[HSE06] Ti3RuCN in No. 38, lattice parameters set to HfTi3CN values: density of states within about 0.2 eV of the Fermi level = 0.407 states/eV per atom
[r2SCAN] IrPdCuGa in F-43m, at 5 GPa: lowest optical phonon at the zone centre (negative if imaginary) = 157.0 cm⁻¹
[r2SCAN] CuAl in P42/mmc: resistivity at 300 K = 6.7 μΩ cm [measured: CuAl (C2/m): resistivity = 11.4 μΩ cm]
[MS-B86bl] SnGaMg4 in No. 123: density of states within about 0.2 eV of the Fermi level = 0.356 states/eV per atom
[SevenNet-0 (machine-learned potential)] Fe2P-type NiCoP: volume = 10.8 Å³/atom
[r2SCAN] TaZrWMo in P4mm: density = 12.97 g/cm³, mean distance to the nearest neighbour = 2.813 Å, lattice constant a = 3.258 Å, lattice constant c = 6.654 Å, mean distance from the Zr site to its 8 nearest neighbours = 2.897 Å
[MACE-MPA-0 (machine-learned potential)] Cu3ScLuLa in No. 139 (remark: without LO-TO splitting): highest zone-center phonon = 175 cm-1
[PBEsol] PbTaP in No. 129: density of states within about 0.2 eV of the Fermi level = 0.448 states/eV per atom